Simulation summary

Compound; Space group; Functional; Remark; Result
Sc4SiTe2S; P2/m; r²SCAN; metallic, and in good metals electrons carry most of the heat; "B/G ratio 1.50; longitudinal elastic wave velocity (vl) 5.62 km/s; transverse sound velocity 3.34 km/s; Debye velocity 3.70 km/s; characteristic Debye temperature Θ 392 K; minimum lattice thermal conductivity 0.87 W m⁻¹ K⁻¹"
GaAl2SnSe6; C2/c; r²SCAN+rVV10; -; bulk modulus B 19 GPa
C14H8F6N2; P21/c; HSE06; -; calculated band gap 3.08 eV
CuInHfTe3; P21/m; r²SCAN+rVV10; -; "Vzz at the Cu nucleus 1.82 ×10²¹ V/m²; Cu quadrupolar asymmetry parameter ηQ 0.09; magnitude of the Cu quadrupole coupling constant 9.68 MHz; highest NQR transition frequency for Cu 4.85 MHz; Vzz at the In nucleus 3.84 ×10²¹ V/m²; In quadrupolar asymmetry parameter ηQ 0.04"
Y2Pd3Al; P63/mmc; r²SCAN; -; "Bader volume averaged over Y sites 15.6 Å^3; Bader volume averaged over Pd sites 23.2 Å^3; Bader volume averaged over Al sites 11.4 Å^3"
PdTeI6; C2/m; r²SCAN+rVV10; -; "Pd–I nearest-neighbor distance 2.65 Å; Te–I nearest-neighbor distance 2.93 Å"
FeSb(P2O7)2; Pna21; r²SCAN+U; -; net magnetic moment μ 0.00 μ_B/atom
C13H14BrN3O2; P-1; r²SCAN+rVV10; -; "electron effective mass for density of states calculations 5.5 m0; NC (300 K) 3.3e+20 cm⁻³; E_CB2 − E_CB1 0.07 eV; hole effective mass 7.3 m0; hole density-of-states effective mass 6.1 m0; VB effective density of states at room temperature 3.8e+20 cm⁻³"
Nb4VGa3; I4/mcm; r²SCAN; -; "Vzz at the Nb nucleus -2.49 ×10²¹ V/m²; Nb quadrupolar asymmetry parameter ηQ 0.46; magnitude of the Nb quadrupole coupling constant 19.3 MHz; highest NQR transition frequency for Nb 3.16 MHz; Vzz at the V nucleus -2.84 ×10²¹ V/m²; V quadrupolar asymmetry parameter ηQ 0.02"
HoScO3; Pnma; r²SCAN; -; "stiffness coefficient c44 83.0 GPa; stiffness coefficient c55 88.7 GPa; stiffness coefficient c66 108 GPa"
LaCeCu2O2Te2; P4mm; r²SCAN; -; mh* (ab plane) 9.7 m0
Mg2CrV3O8; R-3; r²SCAN+U; -; "m(Cr) -2.41 μB; m(V) 1.53 μB"
BaSr2F8; Cm; r²SCAN; -; net magnetic moment μ 0.18 μ_B/atom
K2N2Se; C2/c; r²SCAN+rVV10 shifted to the HSE06 gap; -; "refractive index along a* (λ = 589 nm) 2.28; refractive index nc at 589 nm 2.28; index of refraction along b at a wavelength of 589 nm 2.30"
ordered Ba0.8Sr0.2O; I4/m; GW (G0W0@r²SCAN); -; "calculated minimum direct band gap 4.04 eV; quasiparticle residue at the top of the valence band 0.76; quasiparticle weight at the conduction band minimum 0.84; bandgap calculated with spin–orbit coupling (SOC) 4.01 eV; calculated minimum direct band gap with spin-orbit coupling 4.01 eV"
Ca4MgRu; C2/c; r²SCAN; -; "Ca–Ru nearest-neighbor distance 2.91 Å; Ca–Mg nearest-neighbor distance 3.42 Å"